Ba2ZnMoO6 (Fm-3m), neutral Zn vacancy, 40-atom cell, from the pure elements by DFT-PBEsol (remark: doubtful) => defect formation energy 5.83 eV
ordered AlP<sub>0.5</sub>As<sub>0.5</sub> (P-4m2), Ge<sub>P</sub> center, 1 in 8 by DFT-PBEsol => lattice constant a 3.961 Å, lattice constant c 5.590 Å, mean distance from the doped site to its 4 nearest neighbours 2.454 Å, change in volume per atom 1.016 %
ordered Sc<sub>0.6</sub>In<sub>0.4</sub>N (C2/m), C<sub>N</sub> center (site 1 of 3), 1 in 15 by DFT (r2SCAN) => lattice constant a 10.66 Å, lattice constant b 3.258 Å, lattice constant c 7.942 Å, mean distance from the doped site to its 6 nearest neighbours 2.290 Å, change in volume per atom 0.821 %
tungsten iridium oxide WIrO<sub>4</sub> (Cmmm), (010) surface, 13.5 Å film by WC => density of states within about 0.2 eV of the Fermi level 0.366 states/eV per atom
ordered Si<sub>0.5</sub>Ge<sub>0.25</sub>Sn<sub>0.25</sub> (Pmm2), vanadium at the silicon position (next to 2 Si and 2 Sn), under -2.4% of biaxial strain in the (001) plane ({001} on the underlying tetragonal axes), 1 in 16 by DFT-PBEsol (remark: doubtful: the moment doesn't fit the electron count, so bands are partly filled on this k-mesh) => net spin moment of the cell 2.192 μB, largest spin moment on one atom 1.867 μB
Li-Pt compound Li<sub>2</sub>Pt (P6/mmm), (11-20) surface, 8.3 Å film by DFT-PBEsol => mean distance to the nearest neighbour 2.448 Å, distance between the film's outermost nuclei 6.375 Å, shortest distance between two atoms 2.303 Å
ordered Sc<sub>0.5</sub>In<sub>0.5</sub>N (C2/m), C<sub>N</sub> center (next to 2 In and 4 Sc), 1 in 16 by vdW-DF-cx (remark: doubtful: the moment doesn't fit the electron count, so bands are partly filled on this k-mesh) => net spin moment of the cell 0.612 μB, largest spin moment on one atom 0.243 μB
potassium mercury arsenide KHgAs (P6<sub>3</sub>/mmc), (11-20) surface, 6.8 Å film by PBE+D3 => electron affinity 3.68 eV
LiAlS2 (R3m), Sn substituting for Al, 1 in 7 by DFT-PBEsol => net spin moment of the cell 1 μB, largest spin moment on one atom 0.223 μB
orthorhombic NiGe, (001) surface, 5.8 Å film by DFT-PBE => surface energy 1.27 J/m²
Ag<sub>2</sub>Ti<sub>2</sub>SiGe (Pmn2<sub>1</sub>), neutral V<sub>Ti</sub> center (7-fold site), 24-atom cell, from the pure elements by DFT (r2SCAN) => defect formation energy 1.74 eV
Co2P (Pnma), (010) surface, 6.9 Å film by MACE-MPA-0 (machine-learned potential) => surface energy 2.02 J/m²